Simulation summary

We ran HSE06 on substitutional Zn on the La site (ZnLa) in hexagonal La₂O₃ (P-3m1, No. 164) (charge +2, spin 3/2, about C3v symmetry) (remark: a lower, rearranged state exists; the ground state is unsure) and found that its net spin magnetization summed over all La sites is -0.02 electrons, its net spin magnetization summed over all O sites is 3.03 electrons and its net spin magnetization summed over all Zn sites is -0.01 electrons.